Computed values

When B on Si's site next to O on C's site in 4H-SiC (space group P63mc) (4H polytype, charge 0, spin 1/2, on the hexagonal site of C and the quasi-cubic site of Si, about Cs symmetry, nucleus: Si with 4 C at 1.88 to 1.90 Å, 3.06 Å from the atom with the most spin, mean of 2 alike) is calculated with HSE06, the Voronoi atomic spin population ρ is 0.022 electrons, the integrated s spin density inside the atomic PAW sphere is 0.004 electrons, the atomic p spin population ρp (PAW sphere) is 0.006 electrons and the atomic d spin population ρd (PAW sphere) is 0.002 electrons.